First-principles data

Within r2SCAN meta-GGA, tetragonal GaZr2 in I4/mcm, No. 140 (at the r2SCAN equilibrium geometry) is found to have a resistivity–mean free path product for transport along a, constant-λ approximation of 14.8 ×10⁻¹⁶ Ω m², a ρ₀λ product along c (constant mean free path approximation) of 9.20 ×10⁻¹⁶ Ω m² and a ρ·λ (constant-MFP model, with ρ taken as 3/Tr σ) of 12.3 ×10⁻¹⁶ Ω m².
Within RPBE, cubic AlAg2Li in Fm-3m, No. 225 (remark: not checked against measurements) is found to have a ρ₀ × λ, isotropic constant electron mean free path of 9.10 ×10⁻¹⁶ Ω m².
Within r2SCAN meta-GGA, Zr5CuBi3 in P63/mcm (r2SCAN structure) is found to have a resistivity–mean free path product for transport along a, constant-λ approximation of 42.2 ×10⁻¹⁶ Ω m², a ρ₀λ product along c (constant mean free path approximation) of 13.2 ×10⁻¹⁶ Ω m² and a ρ·λ (constant-MFP model, with ρ taken as 3/Tr σ) of 24.3 ×10⁻¹⁶ Ω m².
Within r2SCAN meta-GGA, B11 TiAu in P4/nmm (r2SCAN structure) is found to have a resistivity–mean free path product for transport along a, constant-λ approximation of 11.3 ×10⁻¹⁶ Ω m², a ρ₀λ product along c (constant mean free path approximation) of 27.1 ×10⁻¹⁶ Ω m² and a ρ·λ (constant-MFP model, with ρ taken as 3/Tr σ) of 14.0 ×10⁻¹⁶ Ω m².
Within DFT (PBEsol), TiCr2 in Fd-3m (remark: not checked against measurements) is found to have a ρ₀ × λ, isotropic constant electron mean free path of 12.1 ×10⁻¹⁶ Ω m².
Within DFT (PBEsol), monoclinic Ga5Pd13 in C2/m, No. 12 (r²SCAN geometry, b < c < a setting) is found to have a ρ·λ (constant-MFP model, with ρ taken as 3/Tr σ) of 22.2 ×10⁻¹⁶ Ω m².
cubic InZrCu2 in Fm-3m, No. 225 (at the r2SCAN equilibrium geometry) was studied in HSE06 hybrid DFT, where its ρ₀ × λ, isotropic constant electron mean free path equals 13.3 ×10⁻¹⁶ Ω m².
L12 ZrRh3 in Pm-3m was studied in LAK (remark: not checked against measurements), where its ρ₀ × λ, isotropic constant electron mean free path equals 7.41 ×10⁻¹⁶ Ω m².
Within r2SCAN with spin–orbit coupling, tetragonal Nb4BaO6 in P4/mmm, No. 123 (at the r2SCAN equilibrium geometry) is found to have a resistivity–mean free path product for transport along a, constant-λ approximation of 23.5 ×10⁻¹⁶ Ω m², a ρ₀λ product along c (constant mean free path approximation) of 26.9 ×10⁻¹⁶ Ω m² and a ρ·λ (constant-MFP model, with ρ taken as 3/Tr σ) of 24.6 ×10⁻¹⁶ Ω m².
hexagonal PbAgLu in P-62m, No. 189 (at the r2SCAN equilibrium geometry) was studied in r2SCAN meta-GGA, where its resistivity–mean free path product for transport along a, constant-λ approximation equals 126 ×10⁻¹⁶ Ω m², its ρ₀λ product along c (constant mean free path approximation) equals 53.7 ×10⁻¹⁶ Ω m² and its ρ·λ (constant-MFP model, with ρ taken as 3/Tr σ) equals 87.0 ×10⁻¹⁶ Ω m².
Within r2SCAN with spin–orbit coupling, monoclinic Ir2Y5 in C2/c, No. 15 (r²SCAN geometry, b < c < a setting) is found to have a ρ·λ (constant-MFP model, with ρ taken as 3/Tr σ) of 47.3 ×10⁻¹⁶ Ω m².
hexagonal TiBaS3 in P63/mmc, No. 194 (at the r2SCAN equilibrium geometry) was studied in r2SCAN meta-GGA (remark: its Fermi surface is small, so slight doping could change this greatly; it has a gap, or nearly one, in some functional, so may be no metal), where its resistivity–mean free path product for transport along a, constant-λ approximation equals 431 ×10⁻¹⁶ Ω m², its ρ₀λ product along c (constant mean free path approximation) equals 399 ×10⁻¹⁶ Ω m² and its ρ·λ (constant-MFP model, with ρ taken as 3/Tr σ) equals 419 ×10⁻¹⁶ Ω m².